Task: estimate the detailed balance with unit sticking on optB88-vdW//rev-vdW-DF2 result for AlCpCl2 adsorbed on Al-terminated RuAl(100) (remark: the same calculation in rev-vdW-DF2 missed its lab check on binding energies).
Answer: log10(k_des/s⁻¹) at 200 °C -9.0, log10(k_des/s⁻¹) at 300 °C -4.4 and log10(k_des/s⁻¹) at 400 °C -1.2

Task: estimate the detailed balance with unit sticking on optB88-vdW//rev-vdW-DF2 result for cyclic surface species [CH(SiI3)CHCHCHCH] on the Si termination of CoSi2(111) (remark: the same calculation in rev-vdW-DF2 missed its lab check on binding energies).
Answer: log10(k_des/s⁻¹) at 200 °C 7.4, log10(k_des/s⁻¹) at 300 °C 9.5 and log10(k_des/s⁻¹) at 400 °C 11.0

Task: estimate the detailed balance with unit sticking on rev-vdW-DF2 result for SiBr3I adsorbed on Si-terminated ZrSi2(021) (axes c < a < b) (remark: this method missed its lab check on binding energies).
Answer: log10(k_des/s⁻¹) at 200 °C 9.4, log10(k_des/s⁻¹) at 300 °C 10.6 and log10(k_des/s⁻¹) at 400 °C 11.4

Task: estimate the detailed balance with unit sticking on RPBE//rev-vdW-DF2 result for the HF adsorbate on the Al/Co-terminated CoAl(110) facet (remark: the same calculation in rev-vdW-DF2 missed its lab check on binding energies).
Answer: log10(k_des/s⁻¹) at 200 °C 13.0, log10(k_des/s⁻¹) at 300 °C 13.0 and log10(k_des/s⁻¹) at 400 °C 13.1

Task: estimate the detailed balance with unit sticking on RPBE//rev-vdW-DF2 result for adsorbed SiI3OH on the Mo–Si-terminated t-MoSi2(110) surface (t = tetragonal) (remark: the same calculation in rev-vdW-DF2 missed its lab check on binding energies).
Answer: log10(k_des/s⁻¹) at 200 °C 4.7, log10(k_des/s⁻¹) at 300 °C 6.9 and log10(k_des/s⁻¹) at 400 °C 8.5

Task: estimate the detailed balance with unit sticking on r²SCAN+rVV10//rev-vdW-DF2 result for cyclo[C(CH2)CHCHCHCH] adsorbed on Sc/Si-terminated ScSi(010) (axes c < a < b) (remark: the same calculation in rev-vdW-DF2 missed its lab check on binding energies).
Answer: log10(k_des/s⁻¹) at 200 °C -17.8, log10(k_des/s⁻¹) at 300 °C -11.6 and log10(k_des/s⁻¹) at 400 °C -7.3

Q: What does detailed balance with unit sticking on rev-vdW-DF2 give for WOI adsorbed on the W(110) surface (remark: this method missed its lab check on binding energies)?
A: The log10(k_des/s⁻¹) at 200 °C is -53.9, the log10(k_des/s⁻¹) at 300 °C is -41.2 and the log10(k_des/s⁻¹) at 400 °C is -32.4.

Task: estimate the detailed balance with unit sticking on r²SCAN+rVV10//rev-vdW-DF2 result for NbH3Cp2 adsorbed on Si-terminated NbSi2(10-12) (remark: the same calculation in rev-vdW-DF2 missed its lab check on binding energies).
Answer: log10(k_des/s⁻¹) at 200 °C 0.6, log10(k_des/s⁻¹) at 300 °C 3.5 and log10(k_des/s⁻¹) at 400 °C 5.6

Q: What does detailed balance with unit sticking on optB88-vdW//rev-vdW-DF2 give for Al(N(CH3)2)2(acac) adsorbed on Al/Sc-terminated Al3Sc(111) (acac: acetylacetonate) (remark: the same calculation in rev-vdW-DF2 missed its lab check on binding energies)?
A: The log10(k_des/s⁻¹) at 200 °C is -2.2, the log10(k_des/s⁻¹) at 300 °C is 1.8 and the log10(k_des/s⁻¹) at 400 °C is 4.6.

Q: What does detailed balance with unit sticking on r²SCAN+rVV10//rev-vdW-DF2 give for cyclo-CH2CH2CH2CHCH_ads at the Rh(211) surface (remark: the same calculation in rev-vdW-DF2 missed its lab check on binding energies; the slab's lower magnetic state isn't used)?
A: The log10(k_des/s⁻¹) at 200 °C is -5.6, the log10(k_des/s⁻¹) at 300 °C is -1.7 and the log10(k_des/s⁻¹) at 400 °C is 1.1.

Task: estimate the detailed balance with unit sticking on RPBE//rev-vdW-DF2 result for surface-bound CH2NH on aluminum-terminated θ-CuAl2(001) (remark: the same calculation in rev-vdW-DF2 missed its lab check on binding energies).
Answer: log10(k_des/s⁻¹) at 200 °C -1.5, log10(k_des/s⁻¹) at 300 °C 1.9 and log10(k_des/s⁻¹) at 400 °C 4.2

Q: What does detailed balance with unit sticking on optB88-vdW//rev-vdW-DF2 give for adsorbed N2 on the Ni-terminated (100) surface of δ-Ni2Si (axis convention b < a < c) (remark: the same calculation in rev-vdW-DF2 missed its lab check on binding energies)?
A: The log10(k_des/s⁻¹) at 200 °C is 6.3, the log10(k_des/s⁻¹) at 300 °C is 7.8 and the log10(k_des/s⁻¹) at 400 °C is 8.8.

Task: estimate the detailed balance with unit sticking on optB88-vdW//rev-vdW-DF2 result for Ni(EtCp)2 adsorbed on Si-terminated NiSi2(111) (remark: the same calculation in rev-vdW-DF2 missed its lab check on binding energies).
Answer: log10(k_des/s⁻¹) at 200 °C 3.4, log10(k_des/s⁻¹) at 300 °C 6.2 and log10(k_des/s⁻¹) at 400 °C 8.2

Q: What does detailed balance with unit sticking on rev-vdW-DF2 give for HN(CH3)2 adsorbed on Si-terminated PtSi(011) (axes b < a < c) (remark: this method missed its lab check on binding energies)?
A: The log10(k_des/s⁻¹) at 200 °C is 0.5, the log10(k_des/s⁻¹) at 300 °C is 3.3 and the log10(k_des/s⁻¹) at 400 °C is 5.3.

Q: What does detailed balance with unit sticking on optB88-vdW//rev-vdW-DF2 give for the Ti(CH3)Cl3 adsorbate on the N/Ti-terminated TiN(100) facet (remark: the same calculation in rev-vdW-DF2 missed its lab check on binding energies)?
A: The log10(k_des/s⁻¹) at 200 °C is -18.3, the log10(k_des/s⁻¹) at 300 °C is -11.9 and the log10(k_des/s⁻¹) at 400 °C is -7.3.

Task: estimate the detailed balance with unit sticking on r²SCAN+rVV10//rev-vdW-DF2 result for cyclo-C(CH2CH3)CH2CH2CH2CH_ads at the Ir(211) surface (remark: the same calculation in rev-vdW-DF2 missed its lab check on binding energies).
Answer: log10(k_des/s⁻¹) at 200 °C -11.4, log10(k_des/s⁻¹) at 300 °C -6.3 and log10(k_des/s⁻¹) at 400 °C -2.7